When a carbon interstitial in fluorite CaF$_2$ is calculated with G₀W₀@r²SCAN + r²SCAN relaxation energies (remark: a lower state may be missing; the guest may have taken a host atom's site; an unsure finite-size correction; the host's gap may be too narrow; not converged with the cell's size; not checked against measurements), the (4+/2+) charge transition level above the VBM is 3.89 eV.